Computed values

Q: What does DFT (LDA) give for a parallel bilayer of PtSe2 on HfSe2 in AbC CaB stacking (sites lettered from the bottom, anions in capitals, strained to a common lattice) (remark: not checked against measurements)?
A: The energy relative to AbC AbC stacking is 106.78 meV per unit cell, the interlayer spacing between the facing atomic planes is 3.556 Å and the electrostatic potential step (vacuum above minus below) is 126.8 mV.

Q: What does LAK give for orthorhombic LuNiAl₂ [Cmcm] (r²SCAN geometry, a < c < b setting)?
A: The mean Fermi velocity is 6.04 ×10⁵ m/s.

Q: What does hybrid DFT (HSE06) give for a Si dangling bond (backed by three Si, a centre of the Pb family) near the interface of SiO₂ on Si₀.₇₅Ge₀.₂₅(110) strained to the silicon lattice (0.9 Å into the Si0.75Ge0.25 from interface 1, total charge +1, reaction: Si-H + H in a bond of the channel → bare Si + H2) (remark: one path at one site in one model; this method missed its lab check)?
A: The forward barrier is 0.93 eV, the reverse barrier is 0.58 eV and the reaction energy (final less initial state) is 0.35 eV.

Q: What does transition-state theory on ωB97M-V//r²SCAN+rVV10 give for bis(ethylcyclopentadienyl)ruthenium adsorbed on a full inhibitor layer of (dimethylamino)trimethylsilane (bound by SiMe3(NMe2) + H* → SiC3H9* + C2H7N; 3.4 per nm²) on dimerized Si(100)-(2×1) slab bearing one OH per dimer along one side of the row and one H per dimer along the other (1.18 nm² periodic slab model) (remark: not checked against measurements; crowded by its periodic images; with estimated vibrations)?
A: The Arrhenius activation energy of molecular desorption (250 °C) is 0.66 eV, the log10 of the rate constant of molecular desorption in s⁻¹ (150 °C) is 10.4, the log10 of the rate constant of molecular desorption in s⁻¹ (250 °C) is 11.9 and the log10 of the rate constant of molecular desorption in s⁻¹ (350 °C) is 12.9.

Q: What does PBE0-D3(BJ) on r²SCAN+rVV10 geometries give for the reaction Si-O + HCl → Si-Cl + H-O of one molecule with one Si-O bond in amorphous carbon-doped silicon oxide (SiCOH) with a methyl/Si molar ratio of one third (represented by Si₃₀C₁₀O₅₅H₃₀) (for one representative 1.62 Å Si–O bond, attacked Si coordinated by 4 O, leaving O by 2 Si, Si–O–Si angle 137°) (remark: the glass is a bond-switching model)?
A: The calculated gap of the cell at Γ (before the molecule comes) is 7.95 eV, the calculated gap of the cell at Γ (with the molecule beside it, before it reacts) is 7.83 eV and the calculated gap of the cell at Γ (in the product) is 7.97 eV.

Task: estimate the HSE06 on r²SCAN geometries result for bulk SiGe (F-43m) in which 3.7% of the silicon sites are occupied by tin (impurity density 8.7×10²⁰ cm⁻³) (periodically doped ordered alloy, neutral impurities, r2SCAN cell parameters from before doping, excluding SOC) (remark: not checked against measurements).
Answer: energy of the conduction valley at L relative to the band edge (undoped host) 0.430 eV and change on doping in the energy of the conduction valley at L relative to the band edge 0.014 eV

Q: What does scalar-relativistic MP2 give for an isolated neutral Cl–Rh atom pair (state: lowest found, energy reference: free atoms) (remark: not checked against measurements)?
A: The interaction energy (1.3 Å apart) is 22.36 eV, the interaction energy (1.4 Å apart) is 12.49 eV, the interaction energy (1.5 Å apart) is 6.227 eV, the interaction energy (1.6 Å apart) is 2.278 eV, the interaction energy (1.8 Å apart) is -1.657 eV and the interaction energy (2 Å apart) is -3.064 eV.

Task: estimate the PBEsol ΔSCF on r²SCAN+rVV10 geometries result for a surface Ru atom (bonded to H and 9 Ru; level with the adsorbate-free surface's top heavy atom; one of 2 alike) beside the adsorbed product of the step OMe* → H2C=O* + H* (earlier: OMe is adsorbed alone) on bare Ru(0001) surface (0.99 nm⁻² coverage) (remark: the product may have lower forms).
Answer: core-level Ru 3d5/2 binding energy (from the Fermi level, calibrated to one measured line) 279.70 eV and core-level Ru 3d5/2 binding-energy shift (relative to the substrate's own line) -0.30 eV

Q: What does DFT (r2SCAN) give for Sc on W's site in W [Im-3m] (remark: the same calculation in PBEsol missed its lab check)?
A: The relaxation volume is 2.4 Å³, the slope of the formation energy with tensile biaxial strain in the (110) plane is -57 meV/% and the slope of the formation energy with tensile strain under uniaxial stress along [100] is -22 meV/%.

Task: estimate the PBEsol + a Boltzmann size-effect model result for cubic YMgCu₄ [F4̄3m] (orientation-averaged, single crystal, diffuse surface scattering (p = 0)) (remark: not checked against measurements; its bulk resistivity comes from a calculation that missed its lab check).
Answer: thin-film resistivity at 295 K (5 nm thick) 25.8 μΩ cm, thin-film resistivity at 295 K (10 nm thick) 19.6 μΩ cm, thin-film resistivity at 295 K (20 nm thick) 16.3 μΩ cm and thin-film resistivity at 295 K (50 nm thick) 14.4 μΩ cm

Q: What does RPBE give for hexagonal gallium nitride (GaN) [P6₃mc] (wurtzite phase, tensile loading in the [21̄1̄0] direction under 4 GPa constant confining pressure, remaining stresses relaxed, stress and strain measured from the hydrostatically compressed state)?
A: The true tensile stress (at 1% tensile strain) is 2.70 GPa, the true tensile stress (at 2.5% tensile strain) is 6.52 GPa, the true tensile stress (at 5% tensile strain) is 12.4 GPa, the true tensile stress (at 7.5% tensile strain) is 17.5 GPa, the true tensile stress (at 10% tensile strain) is 22.0 GPa and the true tensile stress (at 12.5% tensile strain) is 25.8 GPa.

Task: estimate the HSE06 ΔSCF on r²SCAN geometries result for a Zn atom (neighbours O at 1.93, 1.96, 1.99 and 2.02 Å; nearest metal Zn at 2.76 Å) in amorphous phase of In-Ga-Zn-O with 5:1:6 cation stoichiometry (quenched, defect-free, sample ID 3) (remark: not checked against measurements; a learned potential made the glass).
Answer: core-level Zn 2p binding-energy shift (relative to its element's mean in the defect-free film) -0.08 eV

Task: estimate the LAK on r²SCAN geometries result for an In atom (bonded to 5 O; 3.83 Å from the defect) at an O vacancy holding two H (charge +2; as one H on metal and a hydroxyl; the missing O was bonded to 3 In and 1 Zn; nearest metals Zn at 1.9 Å, In at 2.0 Å, In at 2.3 Å, In at 2.9 Å and Zn at 3.7 Å) in amorphous In-Ga-Zn oxide (In:Ga:Zn = 1:1:2) (remark: such values missed their lab check, which had only other elements; a learned potential made the glass).
Answer: quadrupole coupling C_Q of ¹¹⁵In 177 MHz

Task: estimate the LAK result for tetragonal Zr₅Ni₄Al [P4/m] (structure optimized with r2SCAN).
Answer: ballistic conductance per area (across the (001) plane) 0.460 ×10¹⁵ S/m², ballistic conductance per area (across the (100) plane) 0.290 ×10¹⁵ S/m², ballistic conductance per area (across the (110) plane) 0.295 ×10¹⁵ S/m², ballistic conductance per area (across the (101) plane) 0.440 ×10¹⁵ S/m² and ballistic conductance per area (across the (111) plane) 0.424 ×10¹⁵ S/m²

Q: What does ωB97X-D3(BJ) give for the reactant complex of the gas-phase reaction WCl5 + SiH(NH2)3 → WHCl4 + SiCl(NH2)3 (doublet; second reactant: a molecular model of a hydride on nitride; surface modeled: silicon nitride)?
A: The W-Cl distance (bond that the reaction breaks) is 2.33 Å, the W-Cl Mayer bond order (bond that the reaction breaks) is 1.03, the Si-H distance (bond that the reaction breaks) is 1.47 Å, the Si-H Mayer bond order (bond that the reaction breaks) is 0.98, the W-H distance (bond that the reaction forms) is 3.68 Å and the W-H Mayer bond order (bond that the reaction forms) is 0.00.

Task: estimate the BEEF-vdW on rescaled rev-vdW-DF2 geometries result for subsurface hydrogen occupying an interstitial position in Si-terminated Mo₃Si(110) (1.5 × 10¹⁴ H atoms/cm², most stable position down to a depth of 2.15 Å) (remark: the same calculation in rev-vdW-DF2 missed its lab check on pure metals).
Answer: absorption energy (H taken from gaseous ½ H2, negative if exothermic) 0.88 eV and energy relative to H on the surface 0.82 eV